{"formula": "Mn at the (221)[1-10] Σ9 STGB of fcc Cu", "case": "replacing Cu, 1.3 solute atoms per nm²", "xc": "r²SCAN", "shortest manganese-copper distance [angstrom]": 2.41, "manganese solute charge by Bader partitioning [e]": 0.77, "extra boundary-normal displacement of the grains compared with the clean boundary (positive = expansion) [angstrom]": 0.02, "Mn solute magnetic moment [μB]": 4.03}